optB88-vdW//r2SCAN+rVV10 run on clean C54-TiSi2(001), reaction MoCl5 → MoCl4* + Cl* at a full inhibitor layer of butanal (bound by butanal → C4H7O* + H*; 3.8 per nm²), less one molecule per cell,, 1.57 nm² cell (remark: not checked against measurements; an unconfirmed saddle; other bonds change too; the inhibitors move aside, over an unknown barrier; the slab has a lower form) finished: transition-state energy relative to the separated reactants = -3.20 eV, change in transition-state energy on inhibition, inhibited minus uninhibited, most favourable site on each surface = 3.60 eV
r2SCAN+rVV10 run on organosilicate glass (SiCOH) with two methyl groups to three Si (modelled as Si27C18O45H54), reaction Si-O + H2 → Si-H + H-O of one molecule with one Si-O bond, at one 1.64 Å bond picked as typical, with the attacked Si bonded to 3 O and 1 C, and the leaving O to 2 Si at an angle of 138° to the bond (remark: barely checked against measurements; the glass is a bond-switching model; probably about 0.2 eV too low, to judge by coupled cluster on molecules) finished: barrier height ΔE‡ relative to the infinitely separated molecule and glass = 2.74 eV, activation barrier ΔE‡ referenced to the molecule's most stable precursor state at the bond = 2.80 eV
r2SCAN+rVV10 run on bare W(110) slab, reaction HfCl4 → HfCl3* + Cl* at a full inhibitor layer of trichloro(propyl)silane (bound by Si(nPr)Cl3 → SiC3H7* + 3 Cl*; 1.3 per nm²), 1.48 nm² cell (remark: not checked against measurements; from a constrained structure, not a true saddle; the inhibitors move aside, over an unknown barrier) finished: transition-state energy relative to the separated reactants = -1.67 eV, change in transition-state energy on inhibition, inhibited minus uninhibited, most favourable site on each surface = 1.35 eV
r2SCAN+rVV10 run on hydroxylated monoclinic ZrO2 (-111) surface with a bridging OH density of 4.5 nm⁻², reaction O-[C3H9Si]* + MoCl5 → O-MoCl4* + [C3H9Si]Cl at a full inhibitor layer of (dimethylamino)trimethylsilane (bound by SiMe3(NMe2) + H* → SiC3H9* + C2H7N; 3.0 per nm²), less one molecule per cell,, 1.33 nm² cell (remark: not checked against measurements; an unconfirmed saddle; other bonds change too) finished: transition-state energy relative to the separated reactants = -0.76 eV, activation barrier from the adsorbed state = 1.19 eV